Q: What does r2SCAN give for the (010) surface of In2GaAlSe6 [C2/c] (8.2 Å film)?
A: The electron affinity (EA) is 5.03 eV.